Simulation summary

compound  space group  system  theory  remark  surface energy [J/m²]
Ag<sub>3</sub>(SeO<sub>4</sub>)F(100)  P-43m  -  DFT (r2SCAN)  may be polar  0.62
scheelite-type sodium perrhenate(101)  -  -  DFT (r2SCAN)  -  0.23
CaLa<sub>2</sub>Se<sub>4</sub>(100)  I-42d  -  DFT (r2SCAN)  -  0.60
D03 TaW<sub>3</sub>(211)  -  -  DFT (r2SCAN)  -  3.67
Mn<sub>17</sub>Fe<sub>12</sub>(211)  I-43m  -  DFT (r2SCAN)  -  1.92
In<sub>2</sub>SbAs(113)  P-4m2  -  r²SCAN+rVV10  -  0.68
Hg2P2O7·2H2O  P-1  (100) surface  r²SCAN+rVV10  -  0.49
Sr<sub>5</sub>CaO<sub>6</sub>(10-1)  C2/m  -  DFT (r2SCAN)  -  0.63
V<sub>5</sub>Te<sub>4</sub>(40-3)  C2/m  -  DFT (r2SCAN)  -  0.34
Na5GaGe2  P21/m  (001) surface  DFT (r2SCAN)  -  0.31
LaPdAu  Cmcm  (131) surface  DFT (r2SCAN)  -  0.91
Sr<sub>2</sub>ZnTeO<sub>6</sub>(110)  C2/m  -  DFT (r2SCAN)  may be polar  1.71
ZnZr<sub>6</sub>N<sub>3</sub>(20-1)  P2<sub>1</sub>/m  -  DFT (r2SCAN)  -  1.57
lithium cyanide(100)  Pnma  -  DFT (r2SCAN)  -  0.22
Lu<sub>3</sub>AlO<sub>6</sub>(12-32)  R-3  -  DFT (PBEsol)  -  1.54
YBi(BO<sub>3</sub>)<sub>2</sub>(10-14)  R-3  -  DFT (r2SCAN)  perhaps lowered by a distortion  0.57
SrCa(CO3)2  Pmc21  (102) surface  DFT (r2SCAN)  may be polar  0.69
clinopyroxene magnesium metagermanate(110)  C2/c  -  DFT (r2SCAN)  -  1.02
As<sub>16</sub>S<sub>17</sub>(11-1)  P2  -  r²SCAN+rVV10  -  0.14
CuSbAs<sub>2</sub>(001)  I-42d  -  r²SCAN+rVV10  -  0.63
manganese titanate-II(11-20)  -  -  r²SCAN+U  -  1.31
Ti<sub>4</sub>Ni<sub>4</sub>Ge<sub>7</sub>(321)  I4/mmm  no spin  DFT (r2SCAN)  -  1.58
lithium monophosphide(101)  P2<sub>1</sub>/c  -  DFT (r2SCAN)  -  0.36
Nd<sub>2</sub>Al<sub>3</sub>Si(30-31)  P6/mmm  -  DFT (r2SCAN)  -  1.32